DFT results

r2SCAN+D3(BJ) run on ordered In0.5Ga0.5As (Cm), (010)-oriented surface, slab thickness = 4.1 Å (remark: doubtful: it includes the strain energy of another functional's geometry) finished: surface energy = 0.61 J/m²
DFT (PBEsol) run on strontium hafnium ruthenium oxide Sr2HfRuO6 (I4/m) finished: lattice constant a = 5.613 Å, lattice constant c = 8.044 Å, density = 7.218 g/cm³, mean distance to the nearest neighbour = 2.108 Å, mean distance from Sr to its 12 nearest neighbours = 2.825 Å
DFT (PBE) run on beta-WP2, (010)-oriented surface, slab thickness = 22.4 Å finished: surface energy = 1.41 J/m²
HSE06@PBE run on lithium niobium bismuth oxide Li2NbBiO6 (R-3) finished: computed band gap = 2.94 eV